Simulation summary

When CN₂Ta₂V in No. 8 is calculated with r2SCAN, the density is 12.17 g/cm³, the mean distance to the nearest neighbour is 2.137 Å, the lattice constant a is 7.559 Å, the lattice constant b is 2.924 Å, the lattice constant c is 5.738 Å and the β of the conventional cell is 103.0 °. When AlHfS in No. 129 is calculated with r2SCAN, the density is 7.373 g/cm³, the mean distance to the nearest neighbour is 2.616 Å, the lattice constant a is 3.580 Å, the lattice constant c is 8.347 Å and the mean distance from the Al site to its 4 nearest neighbours is 2.532 Å.